Simulation summary

r²SCAN-D4//rev-vdW-DF2 gives gaseous OsC8F6HN2O3 in the saturated vapor over solid Os2(C5HF6N2)2(CO)6 (C5HF6N2 has SMILES FC(F)(F)c1cc(C(F)(F)F)[n-]n1) (molecular solid crystallizing in P-421m, primitive cell containing 2 formula units) (remark: the same calculation in rev-vdW-DF2 missed its lab check on differences between like compounds; melting and decomposition are ignored; this method overstates metal-organics' vapor pressures, on average over tenfold) a mole fraction (at the temperature where the vapor pressure is 1 Torr) of 6e-23.

r²SCAN+rVV10 predicts that the reaction O-H* + O-Si(OH)3* → (O)2Si(OH)2* + H2O (condensation; following O-H* + SiCl4 → O-SiCl3* + HCl and then O-SiCl3* + H2O → O-SiCl2(OH)* + HCl and then O-SiCl2(OH)* + H2O → O-SiCl(OH)2* + HCl and then O-SiCl(OH)2* + H2O → O-Si(OH)3* + HCl; the grafted Si is bonded to one O of the surface) on amorphous SiO2 surface with 4.1 OH groups per square nanometer (calculated in a cell of 1.45 square nanometers) (remark: not checked against measurements; one patch of a glass that a learned potential made) has an activation barrier of 1.05 eV and a reverse barrier (from the adsorbed products) of 0.78 eV.

HSE06 on r²SCAN geometries predicts that an O atom (bonded to 2 In and 2 Ga; 2.71 Å from the defect) at interstitial H (charge +1; as a hydroxyl; nearest metals Ga at 2.4 Å, Ga at 2.4 Å, Ga at 3.0 Å, Ga at 3.1 Å and In at 3.4 Å) in amorphous In-Ga oxide (In:Ga = 1:2) (remark: such values missed their lab check; a learned potential made the glass) has a quadrupole coupling C_Q of ¹⁷O of -2.13 MHz.

r²SCAN+rVV10 predicts that Hf0.5Zr0.5O2:Li (Pca2₁, 6.25% cation-site substitution, 4.69% of O sites vacant for charge balance) (zero stress, single Hf15Zr15Li2O61 SQS, lowest-energy unconstrained switching path found, 32 f.u. reversed) (remark: the polar phase is strongly distorted) has a volume per cation site (at the transition state) of 33.51 Å³ and a computed band gap (at the transition state) of 4.39 eV.

HSE06 predicts that interstitial Zn in zinc-blende GaAs (space group F-43m) (charge +1, 1 unpaired electron) (remark: from a small supercell, whose images affect the defect strongly) has an on-site force constant of Zn (in any direction) of 5.1 eV/Å².

r²SCAN+rVV10 predicts that the etch reaction LiF(s) + THF(g) → LiF(THF)(g) of bulk LiF (space group Fm-3m) has an overall reaction energy per atom removed of 2.12 eV.

rev-vdW-DF2 gives the reaction Ru(Me-amd)2(CO)2* → Ru(Me-amd)(CO)2* + Me-amd* on Ru(10-15) precovered with 5.9 O per nm² (1.69 nm² cell, Me-amd: N,N'-dimethylacetamidinate) (remark: this method missed its lab check on clean surfaces' barriers; the layer rearranges into a higher form than its reference, and a lower one may exist; the search may have missed a lower arrangement of the layer; it binds differently on the clean surface) an energy of the transition state less that on the clean surface, both relative to the gas of 1.68 eV.

PBEsol on HSE06 geometries gives a Ge vacancy (charge -2; 7.7 Å into the Si0.75Ge0.25 from the interface; nearest its centre are Si at 1.2 Å, Ge at 2.1 Å and Si at 2.1 Å) in a stack of SiO2 on strained Si0.75Ge0.25(001) lattice-matched in plane to Si (remark: atoms' shifts narrowly missed their lab check; one small model of the interface; the alloy is an ordered stand-in) an initial-state Si 2p binding-energy shift caused by the defect (mean over 3 atoms 3.9 Å from the defect's centre, the higher in value of 2 sorts there) of -0.60 eV and an initial-state Si 2p binding-energy shift caused by the defect (one atom 4.4 Å from the defect's centre) of -0.49 eV.

optB88-vdW//rev-vdW-DF2 gives the dissociation of Si3H8* into SiH3SiH2SiH2* and H* on the Si-terminated (112) surface of tetragonal WSi2 precovered with 14.5 Si/nm² (1.24 nm² of surface per periodic cell) (remark: the same calculation in rev-vdW-DF2 missed its lab check on clean surfaces' barriers; the barrier may be far too high, as the path may not begin at the reactant's lowest pose; the search may have missed a lower arrangement of the layer) an energy of the transition state relative to the gas-phase reactant of -0.21 eV and an energy of the transition state less that on the clean surface, both relative to the gas of 0.07 eV.

LAK on r²SCAN geometries predicts that a Zn atom (neighbours O at 1.88 and 1.98 Å; H at 1.53 Å; nearest metal Zn at 3.15 Å; 1.53 Å from the defect) at an O vacancy with one H 2.4 Å away (charge -1; as H on metal; the missing O was bonded to 1 Ga and 3 Zn; the metals nearest to the vacant site are Zn at 1.6 Å, Ga at 1.8 Å, Zn at 2.0 Å, Zn at 2.5 Å and Zn at 3.5 Å) in amorphous Ga-Zn oxide (Ga:Zn = 1:2) (remark: such values missed their lab check; a learned potential made the glass; metals trap two of the electrons, and in HSE06 such forms are almost never as stable as charge +1) has a quadrupole coupling C_Q of ⁶⁷Zn of 56.2 MHz and a field-gradient asymmetry η of 0.63.

r²SCAN predicts that the recoil ejection of F from the surface of F/Ge(100) at a coverage of 9.4 nm⁻² (substrate initially bare with p(2×2) buckled dimers) (PKA: outermost F with 1 F–Ge bond to the surface, direction: outward normal, cell: 1.28 nm², temperature: 0 K) (remark: Bader's method divides the host's own bonds unreliably) has a mean Bader charge of the Ge bonded to it (before the kick) of 1.29 e.

rev-vdW-DF2 predicts that an ordered monolayer of the sulfonic acid C4H10O3S (R-SO3H → RSO3* + H*, R = butyl, H* on a surface anion) on adsorbate-free hexagonal-phase La2O3(0001) (4.99 × 10¹⁴ molecules/cm², 2 per cell) (remark: includes a rearrangement of the surface) has a number of gauche bonds in the tails of 0 per cell, a mean number of bonds to the surface of 4 per molecule and a mean bond length from the molecule's O to the surface's La of 2.74 Å.

HSE06-D3(BJ)//r²SCAN+rVV10 gives the reaction O-ZnMe* + H2O → O-Zn(OH)* + CH4 (co-reactant's ligand exchange; following O-H* + ZnMe2 → O-ZnMe* + CH4; the grafted Zn is bonded to one O and one OH of the surface) on hydroxylated bixbyite In2O3(111) with 3.4×10¹⁴ cm⁻² bridging OH groups (cell cross-section 1.78 nm² parallel to the surface) (remark: not checked against measurements) an adsorption energy before reaction (negative if bound) of -1.02 eV, a reaction energy (from the separated reactants to the separated products) of -0.28 eV, a reaction energy (from the separated reactants to the separated products, at the best site found) of -0.59 eV, a reaction energy (from the separated reactants to the adsorbed products, before desorption) of -0.58 eV and a desorption energy of the gaseous product of 0.30 eV.

PBEsol on r²SCAN geometries gives Cd diffusion via vacancies in Ni2Al3 (space group P-3m1, trigonal) (on the Al sublattice, in a pair with one Al vacancy) (remark: the same calculation in r2SCAN missed its lab check; an upper bound) an activation energy of diffusion at a fixed vacancy concentration of 0.57 eV.

ωB97M-V//r²SCAN+rVV10 gives the etch step CHF3(g) → CHF2 (on 1 P) + F (on 1 In) (CHF3 breaking its C-F bond) on clean InP(110) surface (simulation cell with a 1.47 nm² cross-section parallel to the surface) (remark: not checked against measurements) an adsorption energy before reaction (negative if bound) of -0.37 eV and a reaction energy (from the separated reactants to the product) of -0.81 eV.

harmonic transition-state theory on RPBE//rev-vdW-DF2 predicts that hydrogenation of the surface acac ligand to Hacac* by CH3OH*, leaving CH3O*, on Ir(100) (Hacac: acetylacetone (enol), acac: acetylacetonate) (remark: close to its periodic image, so may depend on the cell's size) has a log10 of the forward rate constant in s⁻¹ (200 °C, per site at unit coverages) of 3.4, a log10 of the forward rate constant in s⁻¹ (300 °C, per site at unit coverages) of 4.8, a log10 of the forward rate constant in s⁻¹ (400 °C, per site at unit coverages) of 5.8 and a log10 of the backward rate constant in s⁻¹ (300 °C, per site at unit coverages) of 5.2.

RPBE//r²SCAN+rVV10 predicts that the etch step (*N)SiF3 + HF(g) + NH3(g) → *NH + NH3(g) + SiF4(g) (HF breaking the last Si-N back bond, with NH3 as the proton's relay; once the site has reacted with 2 HF) on amorphous Si3N4 slab bearing 4.3 NH2 and 4.3 NH per square nanometer of surface (surface Si with pre-reaction bonds to F of 1.57, 1.58 and 1.59 Å and to N of 1.68 Å, of which the 1.68 Å one breaks, lateral cell area 1.16 nm²) (remark: not checked against measurements; one patch of a glass that a learned potential made; one site of one small amorphous model; the reference surface relaxed to a lower form; the surface is metastable, as it has a lower form) has a co-adsorption energy of both molecules before reaction (negative if bound) of -0.83 eV.

r²SCAN+rVV10//rev-vdW-DF2 predicts that the elementary step *O2 → 2 *O on Rh(211) in the presence of 1.7 adsorbed EtCp per nm² (1.78 nm² of surface per periodic cell) (remark: the same calculation in rev-vdW-DF2 missed its lab check on clean surfaces' barriers; any barrier to entering the layer is left out; the slab's lower magnetic state isn't used) has an energy of the transition state relative to the gas-phase reactant of -2.03 eV.

HSE06 gives a La–Ta defect pair (LaZr–TaZr) in baddeleyite (zirconia) (charge -1, spin 1/2, about C1 symmetry, nucleus: Zr with 7 O at 2.02 to 2.29 Å, 3.96 Å from the atom with the most spin) (remark: hardly checked against measurements for such a metal; the isotropic part lacks core polarization) an axial ⁹¹Zr hyperfine coupling b (A∥ = a + 2b) of 0.87 MHz.

r²SCAN ΔSCF predicts that an O atom (neighbours Zn at 1.90 Å (which has 3 O), Zn at 1.95 Å (4 O), Zn at 1.98 Å (4 O), Zn at 2.04 Å (4 O); 2.84 Å from the defect) at interstitial H (charge -1; as H on metal; nearest metals Zn at 1.6 Å, Zn at 1.7 Å, Zn at 2.8 Å, Zn at 2.8 Å and Ga at 2.9 Å) in amorphous In-Ga-Zn oxide (In:Ga:Zn = 1:3:6) (remark: not checked against measurements; a learned potential made the glass; usually not the lowest form at this charge; includes a lasting rearrangement of the glass; without the cell's charged background, about 0.2 eV higher per unit of positive charge) has a core-level O 1s binding-energy shift (relative to its element's mean in the defect-free film) of -0.87 eV.

LAK on r²SCAN geometries predicts that an O atom (bonded to 2 In and 2 Zn; 3.18 Å from the defect) at interstitial H (charge +1; as a hydroxyl; nearest metals Zn at 2.2 Å, Zn at 2.4 Å, Zn at 2.5 Å, Zn at 2.6 Å and Zn at 3.0 Å) in amorphous InZnO_x (In/Zn = 1/5) (remark: such values missed their lab check; a learned potential made the glass; includes a lasting rearrangement of the glass) has a quadrupole coupling C_Q of ¹⁷O of 2.34 MHz.

B2GP-PLYP-D3(BJ)//ωB97X-D3(BJ) predicts that the gas-phase ion-pair formation e⁻ + Ge(NMe2)2 → Ge(NMe2)⁻ + NMe2⁺ (rearranged) + e⁻ (remark: not checked against measurements; a ground state's spin is unsure) has a thermochemical threshold energy at 0 K of 8.41 eV.

r²SCAN on r²SCAN+rVV10 geometries gives γ-InSe (R3m) doped with Zn on 3.12% of the In sites (5.3×10²⁰ cm⁻³) (bulk vdW solid, neutral dopant array, site coordinated by 3 Se plus 1 In in the lower half of the layer (z), undoped-host lattice parameters from r2SCAN+rVV10, site point group 3m, SOC off) (remark: not checked against measurements; another form is close in energy, and other methods may prefer it) a band velocity relative to the undoped band's (corrected for the array's band folding, at the Fermi surface) of 0.98, a spectral weight kept by the unfolded band (at the Fermi surface) of 80 %, a share of the band on Zn (at the Fermi surface) of 3.5 % and a share of the band on the replaced atom before doping (at the Fermi surface) of 0.9 %.

HSE06 ΔSCF gives an added F atom (bonded to 1 Si at 1.60 Å; 0.7 Å into the amorphous SiO2 from the Si/SiO2 interface at the channel's upper face) at a Si dangling bond (backed by two Si and one O) with added F (charge 0; 0.1 Å into the amorphous SiO2 from the Si/SiO2 interface at the channel's upper face) in a stack of La-doped HfO2/SiO2 on Si(001) (remark: atoms' shifts narrowly missed their lab check; one small model of the interface) a core-level F 1s binding energy (from the valence band maximum of Si, calibrated to one measured line) of 685.31 eV.